Simulation summary

According to DFT-r2SCAN, In2 La2 Lu2 O1 in I4/mmm has a cell volume per atom of 26.4 Å3/atom.